Computed values

AsCuTl (No. 129) was studied in r2SCAN, from the Fermi surface, where its mean plasma energy ħω_p equals 4.76 eV. Cu3Sc2 (No. 139) was studied in r2SCAN, from the Fermi surface, where its mean plasma energy ħω_p equals 4.55 eV.